Calculated properties

Q: What does r²SCAN+rVV10 give for tetragonal (P42/nmc) HfO2 with Al on 6.25% of the cation sites and F on 3.12% of the anion sites (stress-free, one quasi-random Hf30Al2O62F2 cell) (remark: not checked against measurements; the cell is held, and may deform if free)?
A: The mean optical permittivity is 4.60.

Task: estimate the DFT-r2SCAN result for monoclinic Hf<sub>0.5</sub>Zr<sub>0.5</sub>O<sub>2</sub>, space group P21/c, with Ca on 6.25% and Nb on 12.5% of cation sites (zero stress, one Hf<sub>13</sub>Zr<sub>13</sub>Nb<sub>4</sub>Ca<sub>2</sub>O<sub>64</sub> special quasirandom structure (SQS)) (remark: not checked against measurements).
Answer: mean optical permittivity 4.83